Computed values

We ran r²SCAN+rVV10 on a shorted capacitor of tetragonal (P4mm) BaTiO3 (001) between IrO2-ended SrIrO3(001) electrodes (17 cation planes thick, ending in BaO, cubic perovskite SrIrO3 strained to fit the film, abrupt single-domain model, at the interface that the polarization points away from) (remark: not checked against measurements) and found that its Ba(film)–Ir(electrode) contacts per unit interface area is 25.4 per nm², its minimum d(Ba–Ir) across the interface (film Ba, electrode Ir) is 3.44 angstrom, its mean interfacial bond length between film Ba and electrode Ir is 3.44 angstrom, its Ba(film)–Sr(electrode) contacts per unit interface area is 6.4 per nm², its minimum d(Ba–Sr) across the interface (film Ba, electrode Sr) is 3.99 angstrom and its mean interfacial bond length between film Ba and electrode Sr is 3.99 angstrom.
We ran r²SCAN+rVV10 on a metal–ferroelectric–metal stack (P4mm BaTiO3 (001) film, IrAl (001) electrodes with Ir termination, short-circuited) (17 cation planes thick, ending in BaO, CsCl-type IrAl strained to fit the film, abrupt single-domain model, at the interface that the polarization points toward) (remark: not checked against measurements; the electrode is strained by up to 6.2%) and found that its Ba(film)–Ir(electrode) contacts per unit interface area is 31.8 per nm², its minimum d(Ba–Ir) across the interface (film Ba, electrode Ir) is 3.17 angstrom and its mean interfacial bond length between film Ba and electrode Ir is 4.01 angstrom.